First-principles data

a-Ga-Zn-O (cation ratio Ga:Zn = 1:1), O atom (bonded to 2 Ga and 1 Zn; 3.25 Å from the defect) at interstitial H (charge -1; as a hydroxyl; nearest metals Zn at 2.2 Å, Zn at 2.3 Å, Zn at 2.4 Å, Zn at 2.5 Å and Zn at 2.8 Å) by LAK on r²SCAN geometries (remark: such values missed their lab check; a learned potential made the glass; metals trap two of the electrons; includes a lasting rearrangement of the glass) -> ¹⁷O quadrupole coupling constant (C_Q) 5.50 MHz
a-In-Ga-O (cation ratio In:Ga = 1:2), O atom (bonded to 3 Ga; 2.63 Å from the defect) at an O vacancy holding one H (charge -1; as H on metal; the missing O was bonded to 2 In and 1 Ga; nearest metals In at 1.9 Å, In at 1.9 Å, Ga at 1.9 Å, In at 3.3 Å and Ga at 3.5 Å) by HSE06 on r²SCAN geometries (remark: such values missed their lab check; a learned potential made the glass; metals trap two of the electrons, and in HSE06 such forms are almost never as stable as charge +1) -> ¹⁷O quadrupole coupling constant (C_Q) 5.01 MHz
a-In–Ga–Zn–O with cation ratio In:Ga:Zn = 3:2:1, O atom (bonded to 3 In and 1 Ga; 2.65 Å from the defect) at interstitial H (charge -1; as H on metal; nearest metals Ga at 1.6 Å, Ga at 2.9 Å, In at 3.0 Å, Zn at 3.5 Å and Ga at 3.5 Å) by LAK on r²SCAN geometries (remark: such values missed their lab check; a learned potential made the glass; usually not the lowest form at this charge) -> ¹⁷O quadrupole coupling constant (C_Q) 1.51 MHz
a-Ga-Zn-O (cation ratio Ga:Zn = 5:1), O atom (bonded to 3 Ga; 2.70 Å from the defect) at an O vacancy (charge +2; the missing O was bonded to 3 Ga; nearest metals Ga at 2.6 Å, Ga at 2.7 Å, Ga at 2.8 Å, Ga at 3.0 Å and Ga at 3.4 Å) by LAK on r²SCAN geometries (remark: such values missed their lab check; a learned potential made the glass) -> ¹⁷O quadrupole coupling constant (C_Q) 4.38 MHz
a-In–Ga–Zn–O with cation ratio In:Ga:Zn = 2:3:1, O atom (bonded to 1 In and 2 Ga; to 2 In and 2 Ga without the defect; 2.17 Å from the defect) at an O vacancy (charge 0; the missing O was bonded to 2 In and 2 Ga; nearest metals In at 1.9 Å, Ga at 1.9 Å, Ga at 2.4 Å, In at 2.4 Å and In at 3.6 Å) by r²SCAN (remark: such values missed their lab check; a learned potential made the glass) -> ¹⁷O quadrupole coupling constant (C_Q) 5.43 MHz, asymmetry parameter η of the electric field gradient tensor 0.42
amorphous In-Ga oxide (In:Ga = 1:5), O atom (bonded to 3 Ga at 1.87 to 1.90 Å), defect-free, quenched sample 7 by r²SCAN (remark: such values missed their lab check; a learned potential made the glass) -> ¹⁷O quadrupole coupling constant (C_Q) 6.58 MHz, asymmetry parameter η of the electric field gradient tensor 0.06